Formula & Symmetry & Functional & ρ [g/cm³] & Energy relative to competing phases [meV/atom] & Energy of cohesion [eV per atom] & N(E$_F$) [per eV per atom] \\
\hline
FeGeSn$_2$ & P-3m1, #164 & r2SCAN meta-GGA & 5.88 & 72 & 3.72 & 0.34 \\
Mg$_2$NiP$_2$ & C2/m, #12 & r²SCAN+rVV10 & 3.68 & 160 & 3.68 & 0.36 \\
YCoGa & Pnma & r2SCAN meta-GGA & 6.62 & 52 & 4.35 & 0.59 \\
O$_4$PdRu$_2$ & Pmn2$_1$, #31 & r2SCAN meta-GGA & 7.83 & 52 & 4.98 & 0.51 \\